Computed values

r2SCAN run on Cs2Ga(NH2)F4 (P21), (101) surface finished: γ_surf = 0.2 J/m2
DD-r²SCANH with spin-orbit coupling run on Cu2GaAlSe4 (I-4) finished: difference between the lowest direct and fundamental band gaps (E_dir − Eg) in DD-r2SCANH = 0.00 eV
r²SCAN+rVV10 run on La11Ba (P-3m1) (remark: the magnetic order is undecided) finished: net magnetization = 0.0 μB/atom
r²SCAN+rVV10 run on ordered MgSe0.75S0.25 (I-42m) finished: shear modulus G = 18 GPa, E = 48 GPa
HSE06 run on Sc4Be3La6Si3O24 (I-43d) finished: calculated electronic band gap = 4.6 eV
PBEsol run on LiBiZnO6S (Pnma), (101) facet finished: γ_surf = 0.4 J/m2
HSE06 run on VBiCa2O6 (Cmc21) finished: formation enthalpy = -2.5 eV/atom
r2SCAN run on ordered MgTe0.2Se0.8 (R-3m) finished: calculated smallest direct gap = 1.99 eV
r²SCAN+rVV10 run on Bi3Ba4 (I-43d) finished: volumetric mass density = 6.57 g cm⁻³, energy above the lowest-energy combination of other phases = 22 meV atom⁻¹, E_coh per atom = 3.53 eV/atom, density of states at the Fermi energy = 1.05 per eV per atom
r²SCAN+rVV10 run on BeZn3Se4 (P-4m2) finished: formation enthalpy = -0.8 eV/atom
r2SCAN run on AuPt3Sb8 (R-3) finished: mean E_vac for a set of vacancies = 1.74 eV
r²SCAN+rVV10 run on SnTi5Ag12S18 (P1) finished: formation enthalpy = -0.7 eV/atom
r2SCAN run on Cd3Zn7Al4Se15 (P1) finished: volumetric mass density = 4.85 g cm⁻³, energy above the lowest-energy combination of other phases = 22 meV atom⁻¹, E_coh per atom = 3.13 eV/atom
r²SCAN+U run on Ni3As4O8 (P-421c) finished: cell volume per atom = 12 Å³ per atom
r2SCAN run on YLa2O3 (P-3m1) finished: formation enthalpy = -3.1 eV/atom
r2SCAN run on Ti15W17 (Fm-3m) finished: formation enthalpy = 0.0 eV/atom
r²SCAN+rVV10 run on Bi9Lu6PbTe24 (Cm) finished: formation enthalpy = -0.7 eV/atom
r²SCAN+rVV10 run on ordered CdSn0.5Ge0.5N2 (Pmn21) finished: formation enthalpy = 0.0 eV/atom
r²SCAN+rVV10 run on inverse Heusler FeSc2Si finished: net magnetization = 0.0 μB/atom
HSE06 run on Zn11K8GeS16 (C2) finished: calculated electronic band gap = 2.9 eV
r2SCAN run on Ir3YbB (Pm-3m) finished: cell volume per atom = 15 Å³ per atom
r2SCAN run on Ag9Mg5 (Cm), (31-2) facet finished: γ_surf = 0.9 J/m2
r²SCAN+rVV10 run on Cd7P2O4S6F4 (P-4) finished: shear modulus G = 13 GPa, E = 34 GPa
r2SCAN run on HfNi7 (Fm-3m), (110) surface finished: vacuum work function = 4.2 eV
r²SCAN+rVV10 run on Ga4Mg2O2S5Cl2 (P-3m1) finished: net magnetization = 0.0 μB/atom
DD-r²SCANH with spin-orbit coupling run on Ca23HgSb8(BO3)8 (P3) finished: calculated electronic band gap = 1.5 eV
HSE06 run on ZnSiS3 (C2/m) finished: calculated smallest direct gap = 3.84 eV, volumetric mass density = 2.66 g cm⁻³, energy above the lowest-energy combination of other phases = 69 meV atom⁻¹
HSE06 run on Hf9Y20N32 (R32) finished: calculated electronic band gap = 1.7 eV
r2SCAN run on Sn4LiS8 (F-43m), (211) facet finished: γ_surf = 0.2 J/m2
a search for hops corrected in HSE06 (with a learned potential, which alone relaxed some or all structures) run on V5Ta5Rb6O28 (Pm) finished: Em (Cu_i, lowest-barrier path, HSE06) = 1.83 eV
r2SCAN run on AlNdSrGeO6 (P42/m), (111) facet finished: γ_surf = 1.6 J/m2
BEEF-vdW, on RPBE's structures run on Ti4PtTe8 (P-3m1), (0001) facet, slab: large finished: BEEF-vdW chlorine adsorption energy E_ads = -0.11 eV